Simulation summary

hybrid DFT (HSE06) predicts that Si at the Hf position next to Si at the Hf position (Si_Hf–Si_Hf) in monoclinic hafnium oxide (P21/c, monoclinic) (spin state with total moment 1 μB for defect charge -1 and 0 μB for defect charge -2) (remark: one charge is never the lowest (negative U); such values missed their lab check) has a relaxation energy (charge -1, from the geometry of charge -2) of 1.30 eV, a Huang Rhys factor (charge -1, from the geometry of charge -2) of 27, an effective phonon energy (charge -1, along the -1/-2 configuration coordinate) of 42 meV, a relaxation energy (charge -2, from the geometry of charge -1) of 1.15 eV, a Huang Rhys factor (charge -2, from the geometry of charge -1) of 25 and an effective phonon energy (charge -2, along the -1/-2 configuration coordinate) of 39 meV. HISS gives Cr at the La position (Cr_La) in A-lanthanum oxide (spin state with total moment 1 μB for defect charge +2 and 2 μB for defect charge +1) (remark: such values missed their lab check) a relaxation energy (charge +2, from the geometry of charge +1) of 1.34 eV, a Huang Rhys factor (charge +2, from the geometry of charge +1) of 35, an effective phonon energy (charge +2, along the +2/+1 configuration coordinate) of 35 meV, a relaxation energy (charge +1, from the geometry of charge +2) of 1.39 eV, a Huang Rhys factor (charge +1, from the geometry of charge +2) of 36 and an effective phonon energy (charge +1, along the +2/+1 configuration coordinate) of 35 meV. hybrid DFT (HSE06) predicts that a H interstitial defect next to Hf at the Al position (H_i–Hf_Al) in sapphire (alumina) (total magnetic moment 1 μB for q = -1 and 0 μB for q = -2, metastable configuration at q = -1) (remark: such values missed their lab check) has a relaxation energy (charge -1, from the geometry of charge -2) of 1.71 eV, a Huang Rhys factor (charge -1, from the geometry of charge -2) of 48, an effective phonon energy (charge -1, along the -1/-2 configuration coordinate) of 30 meV, a relaxation energy (charge -2, from the geometry of charge -1) of 1.86 eV, a Huang Rhys factor (charge -2, from the geometry of charge -1) of 37 and an effective phonon energy (charge -2, along the -1/-2 configuration coordinate) of 44 meV. hybrid DFT (HSE06) predicts that N on a lattice site next to Ge on a lattice site (N_Si–Ge_Si) in diamond cubic silicon (spin state with total moment 1 μB for defect charge 0 and 0 μB for defect charge -1) (remark: such values missed their lab check) has a relaxation energy (charge 0, from the geometry of charge -1) of 0.32 eV, a Huang Rhys factor (charge 0, from the geometry of charge -1) of 19, an effective phonon energy (charge 0, along the 0/-1 configuration coordinate) of 17 meV, a relaxation energy (charge -1, from the geometry of charge 0) of 0.23 eV, a Huang Rhys factor (charge -1, from the geometry of charge 0) of 14 and an effective phonon energy (charge -1, along the 0/-1 configuration coordinate) of 16 meV. hybrid DFT (HSE06) gives Ni on Y's site in cubic Y2O3 (Ia-3) (on the Y site with 6 O neighbours at a mean 2.28 Å, net spin 2 μB at charge -1 and 1 μB at charge -2, in a metastable form at charge -1) (remark: such values missed their lab check) a relaxation energy (charge -1, from the geometry of charge -2) of 1.55 eV and a relaxation energy (charge -2, from the geometry of charge -1) of 1.68 eV. HISS predicts that Mn at the Ti position (Mn_Ti) in rutile (titanium dioxide) (spin state with total moment 4 μB for defect charge -1 and 5 μB for defect charge -2) (remark: depends on the cell's size; such values missed their lab check) has a relaxation energy (charge -1, from the geometry of charge -2) of 1.48 eV, a Huang Rhys factor (charge -1, from the geometry of charge -2) of 27, an effective phonon energy (charge -1, along the -1/-2 configuration coordinate) of 51 meV, a relaxation energy (charge -2, from the geometry of charge -1) of 1.48 eV, a Huang Rhys factor (charge -2, from the geometry of charge -1) of 29 and an effective phonon energy (charge -2, along the -1/-2 configuration coordinate) of 46 meV. DFT (r2SCAN) gives P at the C position next to Mg at the Si position (P_C–Mg_Si) in 4H-silicon carbide (P63mc, hexagonal) (on the quasi-cubic site of C and the quasi-cubic site of Si, net spin 3 μB at charge +2 and 2 μB at charge +1) (remark: the spin is unsure; one charge would lose its carrier to a band; such values missed their lab check) a relaxation energy (charge +2, from the geometry of charge +1) of 0.24 eV, a Huang Rhys factor (charge +2, from the geometry of charge +1) of 4.0, an effective phonon energy (charge +2, along the +2/+1 configuration coordinate) of 48 meV, a relaxation energy (charge +1, from the geometry of charge +2) of 0.25 eV, a Huang Rhys factor (charge +1, from the geometry of charge +2) of 3.9 and an effective phonon energy (charge +1, along the +2/+1 configuration coordinate) of 51 meV. DD-r²SCAN predicts that a Ge monovacancy (V_Ge) in α-quartz germanium dioxide (P3121, trigonal) (total magnetic moment 0 μB for q = 0 and 1 μB for q = -1, metastable configuration at q = 0) (remark: a lower electronic state was found; it has rearranged away from the named sites; one charge is never the lowest (negative U); such values missed their lab check) has a relaxation energy (charge 0, from the geometry of charge -1) of 4.62 eV.